Simulation summary

NbSeI [F$\bar{4}$3m, cubic] by HSE06 (remark: doubtful: it includes the strain energy of another functional's geometry) → formation energy -0.90 eV atom⁻¹
ordered HfAl$_{2.5}$Ga$_{0.5}$ [C222, orthorhombic] by BEEF-vdW → formation energy -0.38 eV atom⁻¹
MnCuGa [P63/mmc] by BEEF-vdW (remark: doubtful: it includes the strain energy of another functional's geometry) → formation energy -0.08 eV atom⁻¹
ordered FeSbSe$_{0.25}$S$_{0.75}$ [P1, triclinic] by MS-PBEl (remark: doubtful: it includes the strain energy of another functional's geometry) → formation energy -0.28 eV atom⁻¹
Zr5Ge3N [P63/mcm] by LDA (remark: doubtful: it includes the strain energy of another functional's geometry) → formation energy -1.24 eV atom⁻¹
LuAlH5F [I4mm] by HSE06 → formation energy -0.80 eV atom⁻¹
Mg$_3$Pb$_4$S$_3$Se$_4$ [R3m, rhombohedral] by r2SCAN → formation energy -1.00 eV atom⁻¹
Ba$_8$Mg [I4/mmm, tetragonal] by HSE06 (remark: doubtful: it includes the strain energy of another functional's geometry) → formation energy 0.02 eV atom⁻¹
SrTeO$_4$ [Pbcn, orthorhombic] by MACE-MPA-0 (machine-learned potential) → formation energy -2.00 eV atom⁻¹
CdSn$_3$Te$_4$ [Pm$\bar{3}$m, cubic] by LAK → formation energy -0.21 eV atom⁻¹
Rh$_2$AgGa$_2$ [P4/mbm, tetragonal] by r2SCAN → formation energy -0.49 eV atom⁻¹
ordered HfSe$_{0.75}$S$_{0.25}$Te [Cm, monoclinic] by r2SCAN+D3(BJ) → formation energy -1.30 eV atom⁻¹
FeCo$_4$Ni$_4$ [I4/mmm, tetragonal] by HSE06 (remark: doubtful: it includes the strain energy of another functional's geometry) → formation energy -0.10 eV atom⁻¹
Cs$_2$MgI$_4$ [I4/mmm, tetragonal] by PBEsol → formation energy -1.53 eV atom⁻¹
ordered W$_{0.5}$Mo$_{0.5}$Te$_2$ [Cmm2, orthorhombic], isolated sheet, layer number N = 1 by r2SCAN+rVV10 → formation energy -0.11 eV atom⁻¹
ZnCuSn2O6 [R3] by PBEsol → formation energy -1.38 eV atom⁻¹
ordered Mg$_{0.125}$Cd$_{0.125}$Hg$_{0.5}$Zn$_{0.25}$Te [Cm, monoclinic] by r2SCAN → formation energy -0.42 eV atom⁻¹
Pt$_5$Ag$_3$ [Cmmm, orthorhombic] by HSE06 → formation energy 0.01 eV atom⁻¹
Mn$_2$Fe$_3$Al$_4$ [P$\bar{3}$m1, trigonal] by LDA (remark: doubtful: it includes the strain energy of another functional's geometry) → formation energy -0.25 eV atom⁻¹
LaFe$_2$Si [R3m, rhombohedral] by PBEsol → formation energy -0.39 eV atom⁻¹
WS$_2$ [Pmn2$_1$, orthorhombic] by vdW-DF2 (remark: doubtful: it includes the strain energy of another functional's geometry) → formation energy -0.69 eV atom⁻¹; vs experiment: WS2 (P63/mmc): formation enthalpy = -62 kcal/mol (298 K)
Ti$_3$Sn [Cmcm, orthorhombic] by PBEsol → formation energy -0.36 eV atom⁻¹
Nb$_9$TeSe$_5$ [Fmm2, orthorhombic] by rev-vdW-DF2 → formation energy -0.57 eV atom⁻¹
ordered Ta$_{0.5}$Nb$_{1.5}$TiC$_3$ [C2/m, monoclinic] by r2SCAN → formation energy -0.85 eV atom⁻¹